First-principles data

When Mg2Pd3Ga2 in No. 12 is calculated with r2SCAN, the nearest neighbours (Pd–Ga) is 2.49 Å and the nearest neighbours (Mg–Pd) is 2.67 Å. We ran r2SCAN on Ca2AgAu3Ga4 in No. 115 and found that its nearest neighbours (Au–Ga) is 2.51 Å, its nearest neighbours (Ag–Ga) is 2.60 Å and its nearest neighbours (Ca–Au) is 3.30 Å. We ran r2SCAN on LaZrNi8B2 in No. 191 and found that its nearest neighbours (Ni–B) is 2.00 Å, its nearest neighbours (Ni–Ni) is 2.46 Å, its nearest neighbours (La–Ni) is 2.84 Å and its nearest neighbours (Zr–Ni) is 2.84 Å. When La3Mg4Si4 in No. 71 is calculated with r2SCAN, the nearest neighbours (Si–Si) is 2.36 Å, the nearest neighbours (Mg–Si) is 2.57 Å, the nearest neighbours (La–Mg) is 3.30 Å and the nearest neighbours (La–Si) is 3.34 Å. When YRhPt2Si2 in No. 164 is calculated with r2SCAN, the nearest neighbours (Pt–Si) is 2.40 Å, the nearest neighbours (Rh–Si) is 2.65 Å and the nearest neighbours (Y–Pt) is 3.07 Å. We ran r2SCAN on V6Ge5 in No. 72 and found that its nearest neighbours (V–Ge) is 2.45 Å, its nearest neighbours (Ge–Ge) is 2.50 Å and its nearest neighbours (V–V) is 2.50 Å. When YMo2Fe2 in I4/mmm is calculated with r2SCAN, the nearest neighbours (Mo–Fe) is 2.41 Å and the nearest neighbours (Y–Fe) is 3.18 Å. We ran r2SCAN on Rb2MgZn3F12 in R-3m and found that its nearest neighbours (Zn–F) is 1.91 Å, its nearest neighbours (Mg–F) is 1.97 Å and its nearest neighbours (Rb–F) is 3.05 Å. We ran r2SCAN on MgNi3Ga2 in P63/mmc and found that its nearest neighbours (Ni–Ga) is 2.37 Å and its nearest neighbours (Mg–Ni) is 2.68 Å. We ran r2SCAN on MgPt4Al3 in No. 51 and found that its nearest neighbours (Pt–Al) is 2.66 Å and its nearest neighbours (Mg–Pt) is 2.70 Å. When Co2Ni3Rh2 in No. 12 is calculated with r2SCAN, the nearest neighbours (Co–Ni) is 2.44 Å and the nearest neighbours (Ni–Rh) is 2.49 Å. We ran r2SCAN on Mg6HgPb2 in No. 189 and found that its nearest neighbours (Mg–Hg) is 2.80 Å and its nearest neighbours (Mg–Pb) is 2.99 Å. When Cs2NpV3F12 in No. 166 is calculated with r²SCAN+U, the nearest neighbours (V–F) is 2.01 Å, the nearest neighbours (Np–F) is 2.38 Å and the nearest neighbours (Cs–F) is 2.92 Å. When Na2CuNiF6 in No. 14 is calculated with r²SCAN+U, the nearest neighbours (Cu–F) is 1.92 Å, the nearest neighbours (Ni–F) is 1.97 Å and the nearest neighbours (Na–F) is 2.23 Å. When NbFePd6 in No. 123 is calculated with r2SCAN, the nearest neighbours (Nb–Pd) is 2.75 Å, the nearest neighbours (Pd–Pd) is 2.75 Å and the nearest neighbours (Fe–Pd) is 2.76 Å. When Ni12Pd2Ge7 in No. 174 is calculated with r2SCAN, the nearest neighbours (Ni–Ge) is 2.28 Å and the nearest neighbours (Pd–Ge) is 2.72 Å. We ran r2SCAN on Hf4RuCu in No. 123 and found that its nearest neighbours (Hf–Ru) is 2.79 Å and its nearest neighbours (Hf–Cu) is 2.85 Å. When Ba3FeUSe6 in No. 167 is calculated with r²SCAN+rVV10, the nearest neighbours (Fe–Se) is 2.66 Å, the nearest neighbours (U–Se) is 2.84 Å and the nearest neighbours (Ba–Se) is 3.28 Å. We ran r²SCAN+U on MnV2O6 in No. 15 and found that its nearest neighbours (V–O) is 1.65 Å and its nearest neighbours (Mn–O) is 2.09 Å. When PtSn5Se4 in No. 139 is calculated with r²SCAN+rVV10, the nearest neighbours (Pt–Sn) is 2.67 Å and the nearest neighbours (Sn–Se) is 2.89 Å. We ran r2SCAN on Zr2IrP in No. 11 and found that its nearest neighbours (Ir–P) is 2.51 Å, its nearest neighbours (Zr–P) is 2.70 Å and its nearest neighbours (Zr–Ir) is 2.73 Å. We ran r²SCAN+rVV10 on C16H11F3N2O3 in P-1 and found that its nearest neighbours (C–C) is 1.38 Å. When PbEuF7 in No. 4 is calculated with r2SCAN, the nearest neighbours (Pb–F) is 2.06 Å and the nearest neighbours (Eu–F) is 2.22 Å. We ran r2SCAN on KCeNiS3 in Cmcm and found that its nearest neighbours (Ni–S) is 2.26 Å, its nearest neighbours (Ce–S) is 2.74 Å and its nearest neighbours (K–S) is 3.26 Å.